Q: What does BLYP+U give for TiHfN2O in I4mm, No. 107 (-1.6% equibiaxial strain in (110))?
A: The computed band gap is 1.3 eV.

Task: estimate the AM05 result for BVO4 in I-4, No. 82.
Answer: volume per atom 15 Å³ per atom

Q: What does r2SCAN meta-GGA give for Mg6TeS4Se in Cm, No. 8?
A: The volume per atom is 25 Å³ per atom.

Task: estimate the GGA-PBEsol result for barium dititanate in Pmmn, No. 59.
Answer: orientationally averaged effective hole mass (harmonic average) 1.970 mₑ, polycrystalline shear modulus in the Voigt-Reuss-Hill approximation 38.91 GPa, modulus of elasticity (Hill average) 96.85 GPa, Poisson's ratio (Voigt–Reuss–Hill average) 0.245 and aggregate compressional wave velocity V_P 5.119 km s⁻¹